Computed values

Calculations on the etch reaction LaF3(s) + HI(g) → LaF2I(g) + HF(g) of bulk solid LaF3 (P-3c1) with HSE06-D3(BJ)//r2SCAN+rVV10 (remark: only r2SCAN+rVV10 has a lab check's verdict) yield an overall reaction energy per atom removed of 4.29 eV.

With r2SCAN+rVV10, we obtain for the reaction Zr* + 4 F* + Hhfac(g) → ZrF3(hfac)(g) + HF(g) at the added Zr atom (originally bonded to 6 F) on β-ZrF4(100) with one added ZrF4 unit (surface area of 1.54 nm² per cell) (remark: this method missed its lab check on which materials etch) an overall reaction energy per atom removed of 1.95 eV.

With rev-vdW-DF2//r2SCAN+rVV10, we obtain for the reaction Zr* + 4 F* + 2 Sn(acac)2(g) → Zr vacancy + ZrF2(acac)2(g) + 2 SnF(acac)(g) at a top Zr atom (originally bonded to already come out onto the surface, 6.4 Å from its site, and has 6 F) on fluorinated m-ZrO2(-111) with 18.0 F/nm² (for a reconstructed variant of the surface, lateral cell area 1.33 nm²) (remark: r2SCAN+rVV10 missed its lab check on which materials etch; the surface has many rebuilt forms, and lower ones may exist; the surface is metastable, as it has a lower form) an overall reaction energy per atom removed of 1.25 eV.

With RPBE//r2SCAN+rVV10, we obtain for the reaction Ga* + 3 F* + 2 Hacac(g) → Ga vacancy + GaF(acac)2(g) + 2 HF(g) at a top Ga atom (originally bonded to 5 F) on amorphous GaF3 (1.39 nm² cell) (remark: r2SCAN+rVV10 missed its lab check on which materials etch; one site of one small amorphous model) an overall reaction energy per atom removed of 1.24 eV.

Calculations on the etch reaction MgCl2(s) + 2 HNMe2(g) → Mg(NMe2)2(g) + 2 HCl(g) of bulk solid MgCl2 (R-3m) with rev-vdW-DF2//r2SCAN+rVV10 (remark: only r2SCAN+rVV10 has a lab check's verdict) yield an overall reaction energy per atom removed of 5.50 eV.

Calculations on the reaction Al* + 3 F* + 3 Si(CH3)3(OCH3)(g) → Al vacancy + Al(OCH3)3(g) + 3 SiF(CH3)3(g) at a top Al atom (originally bonded to 3 F and 3 O) on fluorinated (0001)-oriented alpha-phase Al2O3, fluorine areal density 10.2×10¹⁴ cm⁻² (for a reconstructed variant of the surface, lateral cell area 1.37 nm²) with r2SCAN+rVV10 (remark: this method missed its lab check on which materials etch; the starting site has a lower form; the surface has many rebuilt forms, and lower ones may exist) yield an overall reaction energy per atom removed of 4.65 eV.

With rev-vdW-DF2//r2SCAN+rVV10, we obtain for the reaction Al* + 3 F* + SiCl4(g) → AlF2Cl(g) + SiFCl3(g) at the added Al atom (originally bonded to 5 F) on AlF3/α-AlF3(01-12) with one AlF3 unit added (surface area of 1.92 nm² per cell) (remark: r2SCAN+rVV10 missed its lab check on which materials etch) an overall reaction energy per atom removed of 2.61 eV.

Calculations on the reaction Ca* + 2 F* + 2 Hhfac(g) → Ca vacancy + Ca(hfac)2(g) + 2 HF(g) at a top Ca atom (originally bonded to 7 F) on (111) facet of CaF2 (surface area of 1.52 nm² per cell) with r2SCAN+rVV10 (remark: this method missed its lab check on which materials etch) yield an overall reaction energy per atom removed of 4.86 eV.

With ωB97M-V//r2SCAN+rVV10, we obtain for the reaction Hf* + 4 F* + Si(CH3)3(OCH3)(g) → Hf vacancy + HfF3(OCH3)(g) + SiF(CH3)3(g) at a top Hf atom (originally bonded to already come out onto the surface, 6.3 Å from its site, and has 6 F) on fluorinated m-HfO2(-111) with 18.3 F/nm² (for a reconstructed variant of the surface, lateral cell area 1.31 nm²) (remark: r2SCAN+rVV10 missed its lab check on which materials etch; the surface has many rebuilt forms, and lower ones may exist; the surface is metastable, as it has a lower form) an overall reaction energy per atom removed of 2.76 eV.

Calculations on the reaction Ga* + 3 F* + 2 H2(g) → Ga vacancy + GaH2F(g) + 2 HF(g) at a top Ga atom (originally bonded to 3 F and 2 O) on fluorinated β-Ga2O3(010), with 11.6 F per nm² (1.37 nm² cell) with ωB97M-V//r2SCAN+rVV10 (remark: r2SCAN+rVV10 missed its lab check on which materials etch; the surface is metastable, as it has a lower form) yield an overall reaction energy per atom removed of 5.75 eV.

Calculations on the reaction Zr* + 4 F* + 3 SiI4(g) → Zr vacancy + ZrFI3(g) + 3 SiFI3(g) at a top Zr atom (originally bonded to 6 F) on beta-ZrF4 (100) (surface area of 1.54 nm² per cell) with rev-vdW-DF2//r2SCAN+rVV10 (remark: r2SCAN+rVV10 missed its lab check on which materials etch) yield an overall reaction energy per atom removed of 2.10 eV.

Calculations on the reaction Rh* + 2 HCl(g) + 2 CO(g) → RhCl2(CO)2(g) + H2(g) at the added Rh atom (originally bonded to 3 Rh) on Rh(111) with an adatom (1.55 nm² cell) with rev-vdW-DF2//r2SCAN+rVV10 (remark: not checked against measurements; its electronic state is in doubt; r2SCAN+rVV10's magnetism here may be an artefact) yield an overall reaction energy per atom removed of -2.00 eV.